| compound | space group | case | theory | remark | result |
|---|---|---|---|---|---|
| P2 Se6 Sr2 | P2_1/c, monoclinic | at 600 kelvin | r²SCAN+rVV10 | - | lattice thermal conductivity 0.74 W/(m K); isotopically pure lattice thermal conductivity 0.74 W/(m K); lattice thermal conductivity in 100 nm grains 0.63 W/(m K); lattice thermal diffusivity 0.48 mm²/s; isochoric heat capacity 1.52 MJ/(m³ K); heat capacity weighted anharmonic linewidth percent of frequency 4.1 |
| zircon-type scandium phosphate | I4_1/amd, tetragonal | at 300 kelvin | r2SCAN meta-GGA | - | lattice thermal conductivity (a) 14 W/(m K); lattice thermal conductivity (b) 14 W/(m K); lattice thermal conductivity (c) 22 W/(m K) |
| platinum digermanide | Pnnm, orthorhombic | at 600 kelvin | r2SCAN meta-GGA | metallic, and in good metals electrons carry most of the heat; by r2SCAN, their part is 27 W/(m K) at 300 K; the lattice part leaves out scattering by electrons, so may be too high | lattice thermal conductivity (a) 3.7 W/(m K); lattice thermal conductivity (b) 4.3 W/(m K); lattice thermal conductivity (c) 1.9 W/(m K) |
| Gd3 O6 Y1 | R-3, rhombohedral | at 600 kelvin | r2SCAN meta-GGA | - | lattice thermal conductivity 4.9 W/(m K); isotopically pure lattice thermal conductivity 4.9 W/(m K); lattice thermal conductivity in 100 nm grains 3.2 W/(m K); lattice thermal diffusivity 1.9 mm²/s; isochoric heat capacity 2.53 MJ/(m³ K); heat capacity weighted anharmonic linewidth percent of frequency 3.8 |
| B12 C2 Mg1 | C2/c, monoclinic | at 600 kelvin | r2SCAN meta-GGA | - | lattice thermal conductivity 20 W/(m K); isotopically pure lattice thermal conductivity 21 W/(m K); lattice thermal conductivity in 100 nm grains 14 W/(m K); lattice thermal diffusivity 4.5 mm²/s; isochoric heat capacity 4.37 MJ/(m³ K); heat capacity weighted anharmonic linewidth percent of frequency 0.69 |
| Ga2 Mo1 O6 Sc1 | C2/c, monoclinic | at 300 kelvin | r²SCAN+U | - | lattice thermal conductivity (a) 16 W/(m K); lattice thermal conductivity (b) 19 W/(m K); lattice thermal conductivity (c) 26 W/(m K) |
| Ga2 Mg1 N4 Sn1 | I-42m, tetragonal | at 300 kelvin | r2SCAN meta-GGA | - | lattice thermal conductivity (a) 68 W/(m K); lattice thermal conductivity (b) 68 W/(m K); lattice thermal conductivity (c) 70 W/(m K) |
| ordered Mg0.5Zn0.5S | Cm, monoclinic | at 600 kelvin | r2SCAN meta-GGA | - | lattice thermal conductivity 6.2 W/(m K); isotopically pure lattice thermal conductivity 6.2 W/(m K); lattice thermal conductivity in 100 nm grains 3.8 W/(m K); lattice thermal diffusivity 3.2 mm²/s; isochoric heat capacity 1.90 MJ/(m³ K); heat capacity weighted anharmonic linewidth percent of frequency 2.7 |